First-principles data

C3Pt2Si3Sn2 in P3m1, trigonal, neutral carbon-site vacancy (next to 3 Si), 40-atom simulation cell; vdW-DF-cx; density of states within about 0.4 eV of the Fermi energy: 0.309 states/eV per atom